Computed values

[HSE06 (relaxed in HSE06)] O_i in amorphous InGaZnO₄ generated with a cooling rate of 270 K/ps, at a site where it rests at charge 0 as a peroxide ion, with O bonded to Zn at 2.00 Å, In at 2.09 Å, and O bonded to In at 2.12 Å, Zn at 2.27 Å, Zn at 2.32 Å (remark: a learned potential made the glass; not checked against measurements, and a related check on crystals missed; one site in one model; includes a lasting rearrangement of the glass): U_eff = 0.63 eV
[RPA@PBEsol//r2SCAN+rVV10] PH₃ on Si(100)-(2×1) with each dimer atom capped by a single Cl, undissociated, 0.85 molecules/nm² (remark: not checked against measurements): adsorption energy, negative when adsorption is favourable = -0.12 eV
[r2SCAN+rVV10] amorphous SiO₂ with 4.1 OH/nm², gain peak (mostly the O-H stretch of weakly hydrogen-bonded OH bonded to Si) in the infrared difference spectrum (after less before, reacting groups only, field normal to the surface, 20 cm-1 line width) of the step O-H* + SiMe3Cl → O-SiMe3* + HCl, computational cell 1.5 nm² in area (remark: not checked against measurements; one small patch, and a learned potential made the glass; the product may have lower forms): increase in IIR per cell, reported as one line of the same peak amplitude = 6.4 km/mol
[r2SCAN+rVV10] m-HfO₂ (001) slab in vacuum (P21/c, 8 cation layers), without adsorbed species (remark: not checked against measurements): cation layer 1 effective coordination number (layers numbered from the surface, mean of top and bottom) = 4.9, cation layer 2 effective coordination number (layers numbered from the surface, mean of top and bottom) = 6.4, cation layer 3 effective coordination number (layers numbered from the surface, mean of top and bottom) = 6.6, cation layer 4 effective coordination number (layers numbered from the surface, mean of top and bottom) = 6.7
[rev-vdW-DF2] atomic O adsorbed on Ru(10-15) precovered with 14.8 O per nm², 1.35 nm² cell (remark: this method missed its lab check on clean surfaces; the layer rearranges into a higher form than its reference, and a lower one may exist; the search may have missed a lower arrangement of the layer): energy of formation from H₂O(g) and H₂(g) = 1.82 eV, adsorption energy penalty vs. the clean surface (positive = weaker binding) = 2.60 eV
[r2SCAN molecular dynamics] Mo(110), with half a layer of O in threefold hollows (2×1), one impact of a neutral 25 eV Ar atom, θ = 0° from the surface normal, impact parameter b = 0.72 Å (O, height 1.1 Å) and 0.97 Å (Mo, depth 0.1 Å), T_slab = 0 K, depth = 0 at the topmost host atom, negative above (remark: one trajectory, not a mean): projectile–nearest-atom separation at 1.2 fs = 3.30 angstrom, projectile–nearest-atom separation at 7.1 fs = 2.67 angstrom, projectile–nearest-atom separation at 13.1 fs = 2.07 angstrom, projectile–nearest-atom separation at 19.5 fs = 1.66 angstrom, projectile–nearest-atom separation at 29.1 fs = 1.93 angstrom, projectile–nearest-atom separation at 36.9 fs = 1.80 angstrom
[HSE06 hybrid DFT] Br substituting for Se in free-standing monolayer 2H-WSe₂ (remark: not checked against measurements): E_f (q = 0) vs. solid Br and solid Se = 1.94 eV
[RPBE//rev-vdW-DF2] NO* dissociation to N* and O* on the Rh(211) surface: forward activation barrier from the adsorbed reactant = 1.02 eV